Within the study of a defect (r2SCAN+rVV10, against HSE06's band edges, with one trapped carrier's self-interaction removed), Au on the Mg site (Au_{Mg}) in ordered Mg0.8Cd0.2Se (space group P3m1) is found to have a ΔEf of the defect at midgap under optimal growth conditions for its formation of 0.88 eV.
Within r2SCAN meta-GGA, LiGeTaO5 (space group C2/c) is found to have a calculated band gap Eg of 4.36 eV.
TiTaRu2 (space group Fm-3m) (compare: mixture) was studied in DFT-LDA, where its calculated Kohn–Sham gap in the local-density approximation (LDA) equals 0.00 eV.
Within r2SCAN meta-GGA, yttrium(III) selenide (space group Fddd) is found to have an ε∞ (r2SCAN) of 6.21.
Within r2SCAN+rVV10, the (01-13) facet of CdSn2Te3 (space group P-3m1) is found to have an E_surf of 0.39 J/m^2.
Within r2SCAN+rVV10, the (20-1) surface of Pt5B2 (space group C2/c) is found to have a workfunction of 5.65 eV.
Within r2SCAN meta-GGA, Ba3Sc2O6 (space group I4/mmm) is found to have a volumetric mass density of 5.39 g/cm³, a formation energy with respect to competing phases of -11 meV per atom and an energy of cohesion of 6.15 eV/atom.
Within r2SCAN+rVV10, Tl2Ag2TiS4 (space group I-42m) is found to have a volume per atom of 28.4 Å³ per atom.
Within DFT (PBEsol), a C interstitial (C_{i}) in SrNb8O14 (space group Pbam) (remark: may include the filling of a band) is found to have a C binding energy (one added atom) of -0.26 eV.
LiTi4N4 (space group I4/m) was studied in r2SCAN+rVV10, where its elongation ratio of the Wulff shape equals 1.06, its flatness of the minimum-surface-energy crystal shape equals 1, its relative area of the most exposed facet family in the Wulff construction equals 35 %, its area-weighted mean surface energy from the Wulff construction equals 1.74 J/m^2, its formation energy of a 5 nm nanoparticle equals -1.569 eV/atom and its sphericity of the Wulff shape equals 0.85.
Within r2SCAN+rVV10, the (1 0 0) facet of K2CdGeS4 (space group I-42m) is found to have a semilocal IP of 6.39 eV and a semilocal EA of 3.40 eV.
Within r2SCAN+U+rVV10, the (1 1 -1) facet of NiTeO4 (space group P2_1/c) is found to have an IP of 7.57 eV.